DFT results

crystal & functional & remark & result \\
\hline
surface reaction MoO$_2$I(a) → MoO$_2$(a) + I(a) on the Si termination of hexagonal MoSi$_2$(10$\bar{1}$1) & rev-vdW-DF2 & the barrier may be too low, as DFT didn't follow the whole path & r(Mo···I) of the scissile bond in the transition structure 3.31 angstrom; transition-state imaginary-mode wavenumber with immobile slab atoms, sign dropped 34 cm⁻¹; q$_{Bader}$(ads) at the TS -2.21 e; ZPE(TS) − ZPE(reactant state) -0.01 eV \\
MoO$_2$I$_2$* + Zn* → MoO$_2$I* + ZnI* step on the (110) surface of Mo & rev-vdW-DF2 & the barrier may be too low, as DFT didn't follow the whole path & r(Mo···I) of the scissile bond in the transition structure 4.58 angstrom; transition-state I–Zn distance for the bond being formed 2.50 angstrom; transition-state imaginary-mode wavenumber with immobile slab atoms, sign dropped 11 cm⁻¹; q$_{Bader}$(ads) at the TS -2.25 e; ZPE(TS) − ZPE(reactant state) -0.02 eV \\
transfer of one iodine atom from adsorbed Mo(NH)I$_3$ to the Mo/N-terminated β-Mo$_2$N(001) surface to leave adsorbed Mo(NH)I$_2$ & rev-vdW-DF2 & the program warned about an electronic state & r(Mo···I) of the scissile bond in the transition structure 3.20 angstrom; transition-state imaginary-mode wavenumber with immobile slab atoms, sign dropped 24 cm⁻¹; q$_{Bader}$(ads) at the TS -1.12 e; ZPE(TS) − ZPE(reactant state) -0.01 eV \\
the reaction MoOI* → MoO* + I* on Si-terminated Mo3Si(110) & rev-vdW-DF2 & - & r(Mo···I) of the scissile bond in the transition structure 4.12 angstrom; transition-state imaginary-mode wavenumber with immobile slab atoms, sign dropped 24 cm⁻¹; q$_{Bader}$(ads) at the TS -1.04 e; ZPE(TS) − ZPE(reactant state) 0.00 eV \\